Simulation summary

W substituting for Hf in HfTiGa2 [P4/mmm] (1 in 8) was studied in r2SCAN+SOC, where its DOS near EF (about ±0.4 eV) equals 0.571 states/eV per atom. Within HSE06, a neutral H-site vacancy (V(H)) (site 1 of 5) in triclinic KMgH9C2O10 [P-1] (46-atom supercell) is found to have a computed largest spacing between adjacent energy levels near the Fermi level of 4.759 eV, a computed highest occupied to lowest unoccupied eigenvalue gap of 1.729 eV, a cell spin magnetic moment of 1 Bohr magnetons and a largest single-site spin moment (m_max) of 0.303 Bohr magnetons. trigonal Al2Mg2S2Se3 [P-3m1] was studied in LDA, where its CBM effective mass equals 0.19 m_e. monoclinic PtHfCa4O8 [P2/m] was studied in DSH, where its computed band gap Eg equals 4.4 eV. Within PBEsol, a neutral N-site vacancy (V(N)) in monoclinic Ti3CrC3N [Cm] (32-atom supercell) is found to have a mean outward NN displacement Δr around the defect of 0.086 Å and a maximum change in position of a host atom of 0.204 Å. Ti substituting for Lu (8-fold site) in Lu5Sn3 [P63/mcm] (5% Ti) was studied in PBEsol, where its DOS near EF (about ±0.4 eV) equals 0.610 states/eV per atom, its spin polarization near EF equals 4.02 % and its cell spin magnetic moment equals 1.169 Bohr magnetons. tetragonal NiPt5GeSi2 [I-4m2] was studied in HSE06, where its DOS near EF (about ±0.2 eV) equals 0.236 states/eV per atom. Within r2SCAN, a (001)-oriented surface of monoclinic FeY2C2 [C2/m] (thickness t = 5.6 Å) (remark: doubtful: the cell isn't fully relaxed) is found to have a computed band gap Eg of 0.0 eV.